First-principles data

Calculations on Ti2Mn4Al3 [P-3m1, #164] (spin-restricted) with DFT (r2SCAN) yield a bulk modulus of 179 GPa. Calculations on ScMg2Al [F-43m] with the RPA on the bulk modulus (on r²SCAN's orbitals) yield a bulk modulus by the RPA of 57.6 GPa.